Crystal	Functional	Remark	Result
P41212 SiO2(100) on R-3m SrCN2(01-12)	r2SCAN+rVV10 with HSE06 band edges	-	VBO (film − the substrate) -2.86 eV; CBO (film − the substrate) 0.29 eV
monolayer BiOBr on HfSiS	r2SCAN+rVV10	-	unrelaxed work of separation W_sep 0.230 J m-2; sheet-to-surface distance 3.348 Å; work function Φ of the contact 4.744 eV; ΔE_vac on adding the sheet 0.023 eV
RhPb2 contact to Cd2SeTe(001)	r2SCAN with HSE06 band edges	this method failed its lab check	Schottky barrier to the conduction band 0.13 eV; Schottky barrier to the valence band 0.97 eV
amorphous Y1O1.09N0.27 on Si	dielectric-dependent PBE0	a learned potential made the glass; this method failed its lab check	calculated insulator band gap 3.799 eV
1L-arsenene/1L-tin selenide	HSE06 with r2SCAN's spin-orbit shift	-	calculated band gap of the bottom layer 1.510 eV; calculated band gap of the top layer 2.117 eV
ScNiGa2 contact to germanium(100)	r2SCAN	-	interfacial energy 0.47 J m-2
bismuth sulfide (100) (Pnma) with a Co2FeAl(110) (Fm-3m) overlayer	r2SCAN+rVV10	this method failed a lab check: work of separation	work of separation W_sep 1.64 J m-2
Y3TaO7(010) (C222_1) with a Bi2TeO6(010) (Cmce) overlayer	r2SCAN+rVV10	-	work of separation W_sep 1.65 J m-2; closest atomic contact across the interface 2.11 Å; interface dipole potential 0.44 eV